Calculated properties

the [Zr(C$_{6}$H$_{4}$NO$_{2}$)(OH)$_{3}$(H$_{2}$O)] species in an aqueous medium (distorted octahedral, singlet, ligand bound by 1 carboxyl O and 1 ring N; ligand, in any protonation state: picolinate) was studied in ωB97M-V/SMD//B3LYP-D4 with no outer waters, where its HOMO energy equals -10.053 eV, its LUMO energy (may be a diffuse state) equals 0.071 eV, its continuum solvation energy equals -155.4 kJ/mol and its dipole moment equals 13.59 D.